When the Ag_Si substitutional defect at the (011) twin boundary of MnP-type NiSi (1.51 solutes per nm² of boundary) is calculated with DFT (PBEsol) (remark: not checked against measurements; the solute's site lies off the boundary plane), the segregation energy from the same sort of site in bulk NiSi (negative if bound) (most stable site) is 0.09 eV.